| Crystal | Case | Theory | Remark | Result |
|---|---|---|---|---|
| amorphous indium gallium zinc oxide with an atomic ratio of In:Ga:Zn = 3:1:1 | In atom (neighbours O at 2.14, 2.17, 2.24, 2.26 and 2.28 Å; H at 1.83 Å; nearest metal Ga at 3.01 Å; 1.83 Å from the defect) at an O vacancy holding one H (charge 0; as H on metal; the missing O was bonded to 3 In; nearest metals In at 2.0 Å, In at 2.1 Å, In at 2.1 Å, Ga at 3.5 Å and In at 3.8 Å) | DFT-r2SCAN | not checked against measurements; a learned potential made the glass; it may ionize in a larger cell; this method's Ga and In couplings were 30 to 70% too small in two measured radicals; the isotropic part lacks core polarization; this form is never the stable one in HSE06 | isotropic ¹¹⁵In hyperfine coupling 144 MHz; principal ¹¹⁵In hyperfine value (smallest in size) 133 MHz; principal ¹¹⁵In hyperfine value (middle in size) 135 MHz; principal ¹¹⁵In hyperfine value (largest in size) 163 MHz |
| Si(110) with adsorbed H covering the rest of the surface | loss peak (mostly the Si-H stretch of SiH bonded to Ge and two Si) in the infrared difference spectrum (after less before, reacting groups only, field normal to the surface, 20 cm-1 line width) of the step Si2H6(g) → Si2H5* + H* (at two bonded surface atoms (bare Si and bare Ge)), in-plane cell area of 1.3 nm² | r2SCAN+rVV10 | not checked against measurements; the product may have lower forms | infrared intensity lost (per cell, as that of one line of the same height) 9.2 km/mol |
| fifth transition state in the aqueous cleavage of the Si-N bond of Si(OSiH3)2(NH2)-NHSiH3 (a cluster model of silicon oxynitride) by water (helped by NH3) | 3 further explicit waters, etchant at 1 mol/L, associative path; at this point: Si-N breaks | B3LYP-D4/C-PCM | - | Si-N distance (bond to the leaving group) 2.304 Å; magnitude of the imaginary frequency 98 cm-1 |
| the gas-phase protolysis Ta((CH3)3CN)(N(CH3)2)3 + CH3CH(CH3)OH → Ta(CH3CH(CH3)O)((CH3)3CN)(N(CH3)2)2 + HN(CH3)2 | - | ωB97X-D3(BJ) | - | Ta-N distance (reacting bond in the first reactant) 2.00 Å; Ta-N Mayer bond order (reacting bond in the first reactant) 1.06; Hirshfeld charge on the Ta in the first reactant 0.67 e; H-O distance (reacting bond in the second reactant) 0.96 Å; H-O Mayer bond order (reacting bond in the second reactant) 0.98 |